| Formula | System | Method | Remark | Result |
|---|---|---|---|---|
| anatase-phase TiO2 in which 2 La and 1 Mo replace Ti atoms in a cell of 8 formula units | most stable configuration found, fully relaxed cell, P1 symmetry, ideal anatase axes with a ≤ b | LDA | not checked against measurements; the anatase cell is probably only metastable; the anatase cell is partly reconstructed; includes local shifts around the defects | average Ti polar off-centering along a 0.001 Å; mean Ti polar displacement ⟨u_b⟩ 0.180 Å; average polar displacement of Ti along c 0.049 Å; polarization P from ionic displacements and formal charges 9.1 μC/cm² |
| perovskite (SrTiO3)_4 containing 1 substitutional Hf at Ti positions | fully strained (001) epi film on SrMoO3, SG P1, pc axes a ≤ b | LDA | not checked against measurements; for one orientation of the dopants; omits the quantum motion that keeps real SrTiO3 non-polar; includes local shifts around the defects | average Ti polar off-centering along a 0.058 Å; mean Ti polar displacement ⟨u_b⟩ 0.054 Å; average polar displacement of Ti along c 0.064 Å |
| anatase-phase TiO2 in which tellurium replaces 4 of the titanium atoms in 8 formula units | SG P1, 1 SQS cell, unstressed, ideal-anatase axes a ≤ b | r2SCAN+rVV10 | not checked against measurements; the anatase cell is partly reconstructed; functionals give different forms of the anatase cell; includes local shifts around the defects | average Ti polar off-centering along a 0.330 Å; mean Ti polar displacement ⟨u_b⟩ 0.080 Å; average polar displacement of Ti along c 0.251 Å |
| perovskite SrTiO3 with 4 Ba for Sr in 8 formula units | one quasi-random cell, (001) film at -3% biaxial strain, space group P42mc, pseudocubic axes a ≤ b | r2SCAN+rVV10 | not checked against measurements; for one orientation of the dopants; omits the quantum motion that keeps real SrTiO3 non-polar; includes local shifts around the defects | average Ti polar off-centering along a 0.000 Å; mean Ti polar displacement ⟨u_b⟩ 0.000 Å; average polar displacement of Ti along c 0.230 Å |
| (In, F) co-doped rutile TiO2 with 2 In replacing Ti and 2 F replacing O in 8 formula units | lowest arrangement found, stress-free, space group Amm2, the ideal rutile cell's axes a ≤ b | LDA | not checked against measurements; undoped rutile TiO2 comes out much too soft; includes local shifts around the defects | average Ti polar off-centering along a 0.042 Å; mean Ti polar displacement ⟨u_b⟩ 0.042 Å; average polar displacement of Ti along c 0.000 Å; polarization P from ionic displacements and formal charges 6.4 μC/cm² |
| indium-doped TiO2 anatase with interstitial lithium (2 In in place of Ti and 2 Li_int in 8 formula units) | most stable configuration found, fully relaxed cell, P1 symmetry, ideal anatase axes with a ≤ b | LDA | not checked against measurements; includes local shifts around the defects | average Ti polar off-centering along a 0.002 Å; mean Ti polar displacement ⟨u_b⟩ 0.003 Å; average polar displacement of Ti along c 0.023 Å; polarization P from ionic displacements and formal charges 6.6 μC/cm² |
| anatase TiO2 with 1 Lu for Ti and 1 Ta for Ti in 8 formula units | lowest arrangement found, stress-free, space group P2, the ideal anatase cell's axes a ≤ b | r2SCAN+rVV10 | not checked against measurements; functionals disagree on whether it's polar; its symmetry isn't settled; includes local shifts around the defects | average Ti polar off-centering along a 0.016 Å; mean Ti polar displacement ⟨u_b⟩ 0.016 Å; average polar displacement of Ti along c 0.000 Å |
| TiO2:Al (rutile, 2 Al_Ti + 1 V_O in 16 f.u.) | lowest-energy configuration found, (110) film strained 50% of the way to the IrO2 lattice, space group Cm, ideal rutile axes with a ≤ b | GGA-PBEsol | not checked against measurements; the rutile cell can't hold a distortion that may lower it; for one orientation of the dopants; undoped rutile TiO2 comes out much too soft; includes local shifts around the defects | average Ti polar off-centering along a 0.041 Å; mean Ti polar displacement ⟨u_b⟩ 0.041 Å; average polar displacement of Ti along c 0.094 Å |